Simulation summary

MgZnO2 (Pmc21) with Nb on 6.25% of the Mg sites (1.3×10²¹ cm⁻³), ordered alloy, periodic array of neutral dopants, at the undoped r2SCAN lattice, no spin-orbit coupling / HSE06 on r2SCAN geometries (remark: not checked against measurements) / mean energy of the majority-spin Nb d level in the conduction band (above the valence band edge) 6.53 eV / bottom of the majority-spin Nb d level in the conduction band (above the valence band edge) 6.29 eV / top of the majority-spin Nb d level in the conduction band (above the valence band edge) 6.96 eV / filling of the majority-spin Nb d level in the conduction band 0.0 % / share on Nb of the majority-spin Nb d level in the conduction band 56 %